formula & symmetry & theory & ε$_∞$ (r2SCAN) & observed \\
\hline
silver zinc gallium sulfide AgZnGaS$_3$ & Cm & DFT (r2SCAN) & 6.04 & - \\
tetragonal O$_3$PbTi & - & DFT (r2SCAN) & 5.94 & electronic permittivity = 7 (300 K) \\